First-principles data

| crystal | symmetry | method | electrons' deformation potential [eV] |
|---|---|---|---|
| tetragonal MgHg$_{2}$CdS$_{4}$ | I-42m, #121 | strained cells' levels (r2SCAN, without spin-orbit coupling) | 3.7 |
| chalcopyrite zinc silicon arsenide | - | strained cells' levels (r2SCAN, without spin-orbit coupling) | 2.5 |
| orthorhombic SrGeSe$_{2}$ | Pmc2$_{1}$, #26 | strained cells' levels (r2SCAN, without spin-orbit coupling) | 2.1 |
| Rb2Zn3SiAs4 | C222 | strained cells' levels (r2SCAN, without spin-orbit coupling) | 4.7 |
| nitratine (NaNO3) | R-3c | strained cells' levels (r2SCAN, without spin-orbit coupling) | 0.6 |
| Cu2ZnGeTeS3 | Cm | strained cells' levels (r2SCAN, without spin-orbit coupling) | 5.5 |
| Ag2Ga2SeS3 | C2 | strained cells' levels (r2SCAN, without spin-orbit coupling) | 5.9 |
| monoclinic Sb$_{2}$OSe$_{2}$ | C2/m, #12 | strained cells' levels (r2SCAN, without spin-orbit coupling) | 3.1 |